Calculated properties

Ir4LiReZn2 (No. 187) was studied in PBEsol, where its e-ph-limited resistivity at room temperature, minimised over current direction equals 11.31 μΩ·cm, its resistivity anisotropy ρ_max/ρ_min equals 6.62, its phonon-limited electrical resistivity at 77 K from the Ziman formula equals 2.59 μΩ·cm, its phonon-limited TCR at room temperature equals 0.36 % per K, its τ_Drude(300 K) equals 9.4 fs and its PBEsol plasma energy equals 5.74 eV. Within HSE06, AuBiK2 (No. 63) is found to have a computed min. direct gap of 1.58 eV. NaMgCl3 (R-3) was studied in r2SCAN+rVV10, where its total magnetic moment per atom equals 0.0 μB per atom. In5La3Pt (No. 189) was studied in phonons alone in r2SCAN, at 300 K, where its electron mean free path λ at room temperature (r2SCAN) equals 7.3 nm.